Task: estimate the HSE06 on r²SCAN+rVV10 geometries result for the antipolar Pbca phase of ZrO2 with Ga substituted on 12.5% of the cation sites and 3.12% of the O sites vacant for charge compensation (0% biaxial strain relative to the polar phase's (111) plane, lowest-energy orientation for this phase, one Zr28Ga4O62 SQS cell) (remark: not checked against measurements; the polar phase is strongly distorted).
Answer: highest occupied level relative to that of the polar Pca2_1 film, aligned at the anions 0.00 eV and CBM relative to the polar Pca21 film's CBM, anion-aligned -0.13 eV

Task: estimate the HSE06 on r²SCAN+rVV10 geometries result for La-doped tetragonal (P42/nmc) Hf0.5Zr0.5O2 with La on 12.5% of cation sites and compensating vacancies on 3.12% of O sites (0% biaxial strain relative to the polar phase's (111) plane, lowest-energy orientation for this phase, one Hf14Zr14La4O62 SQS cell) (remark: not checked against measurements; the tetragonal cell is distorted, and is tetragonal only on average).
Answer: highest occupied level relative to that of the polar Pca2_1 film, aligned at the anions -0.04 eV and CBM relative to the polar Pca21 film's CBM, anion-aligned 0.16 eV

Q: What does HSE06 on r²SCAN+rVV10 geometries give for antipolar orthorhombic (Pbca) Hf0.5Zr0.5O2 with Lu on 6.25% of the cation sites and compensating vacancies on 1.56% of the O sites (clamped to the polar phase's (001) plane at +2% biaxial strain, in its own lowest orientation, one quasi-random Hf15Zr15Lu2O63 cell) (remark: not checked against measurements)?
A: The highest occupied level relative to that of the polar Pca2_1 film, aligned at the anions is -0.06 eV and the CBM relative to the polar Pca21 film's CBM, anion-aligned is 0.11 eV.

Q: What does HSE06 on r²SCAN+rVV10 geometries give for the antipolar Pbca phase of Hf0.5Zr0.5O2 with Er substituted on 6.25% of the cation sites and 1.56% of the O sites vacant for charge compensation (+2% biaxial strain relative to the polar phase's (111) plane, lowest-energy orientation for this phase, one Hf15Zr15Er2O63 SQS cell) (remark: not checked against measurements; 4f levels left out)?
A: The highest occupied level relative to that of the polar Pca2_1 film, aligned at the anions is -0.07 eV and the CBM relative to the polar Pca21 film's CBM, anion-aligned is 0.14 eV.

Task: estimate the HSE06 on r²SCAN+rVV10 geometries result for vacancy-compensated Be-doped ZrO2 (monoclinic, P21/c) with 3.12% Be on cation sites and 1.56% vacancies on O sites (+2% biaxial strain relative to the polar phase's (001) plane, lowest-energy orientation for this phase, one Zr31BeO63 SQS cell) (remark: not checked against measurements).
Answer: highest occupied level relative to that of the polar Pca2_1 film, aligned at the anions -0.01 eV and CBM relative to the polar Pca21 film's CBM, anion-aligned -0.02 eV

Q: What does HSE06 on r²SCAN+rVV10 geometries give for tetragonal (P42/nmc) ZrO2 with Y on 12.5% of the cation sites and compensating vacancies on 3.12% of the O sites (clamped to the polar phase's (111) plane at 0% biaxial strain, in its own lowest orientation, one quasi-random Zr28Y4O62 cell) (remark: not checked against measurements; a more distorted form of the stress-free polar phase is lower)?
A: The highest occupied level relative to that of the polar Pca2_1 film, aligned at the anions is -0.07 eV and the CBM relative to the polar Pca21 film's CBM, anion-aligned is 0.48 eV.

Q: What does HSE06 on r²SCAN+rVV10 geometries give for vacancy-compensated Gd-doped HfO2 (monoclinic, P21/c) with 6.25% Gd on cation sites and 1.56% vacancies on O sites (+3% biaxial strain relative to the polar phase's (111) plane, lowest-energy orientation for this phase, one Hf30Gd2O63 SQS cell) (remark: not checked against measurements; 4f levels left out)?
A: The highest occupied level relative to that of the polar Pca2_1 film, aligned at the anions is -0.12 eV and the CBM relative to the polar Pca21 film's CBM, anion-aligned is 0.28 eV.

Task: estimate the HSE06 on r²SCAN+rVV10 geometries result for antipolar orthorhombic (Pbca) Hf0.5Zr0.5O2 doped with 12.5 cat.% Ti (-2% biaxial strain relative to the polar phase's (001) plane, lowest-energy orientation for this phase, one Hf14Zr14Ti4O64 SQS cell) (remark: not checked against measurements).
Answer: highest occupied level relative to that of the polar Pca2_1 film, aligned at the anions -0.12 eV and CBM relative to the polar Pca21 film's CBM, anion-aligned -0.20 eV